DFT results

r2SCAN meta-GGA predicts that Ir1 La1 O6 Rh1 (P-31c) has a mean Bader basin volume V_Bader of La of 19.3 Å^3, a mean Bader basin volume V_Bader of Rh of 11.3 Å^3, a mean Bader basin volume V_Bader of Ir of 11.2 Å^3 and a mean Bader basin volume V_Bader of O of 13.3 Å^3.

r2SCAN meta-GGA predicts that Ge3 Os2 (Pbcn) has a mean Bader basin volume V_Bader of Os of 17.9 Å^3 and a mean Bader basin volume V_Bader of Ge of 13.7 Å^3.

r2SCAN meta-GGA predicts that Ti3GaN (Pm-3m) has a mean Bader basin volume V_Bader of Ti of 11.1 Å^3, a mean Bader basin volume V_Bader of Ga of 24.0 Å^3 and a mean Bader basin volume V_Bader of N of 11.4 Å^3.

r2SCAN meta-GGA predicts that N1 Ti3 (R-3c) has a mean Bader basin volume V_Bader of Ti of 14.5 Å^3 and a mean Bader basin volume V_Bader of N of 11.7 Å^3.